Computed values

Ti-decorated Σ9 (114)[11̄0] symmetric tilt grain boundary in fcc Rh, 0.82 solute atoms/nm² by DFT-r2SCAN (remark: this method missed its lab check) -> segregation energy from its most stable site in bulk Rh (negative if bound) (most stable site) -0.30 eV